When Li2Sr6SbAsO12 (R-3, No. 148) (+1.6% biaxial strain in the (11-20) plane) is calculated with PBEsol, the calculated VBM–CBM gap is 3.02 eV.
When Ag12Sn3Sb (Pmm2, No. 25) is calculated with PET-OMat-S (machine-learned potential) (remark: without LO-TO splitting), the highest Γ-point phonon frequency is 137 1/cm.
When simple cubic Sb is calculated with PBEsol (remark: doubtful), the density of states within about 0.2 eV of the Fermi energy is 0.474 states/eV per atom.
We ran r2SCAN on LiNi3Cu3Sn (Amm2) (-1.6% biaxial strain in the (100) plane) and found that its density of states within about 0.2 eV of the Fermi energy is 0.456 states/eV per atom, its total energy per atom referenced to zero strain is 5.748 meV per atom and its mean in-plane stress (negative in compression) is -4.820 GPa.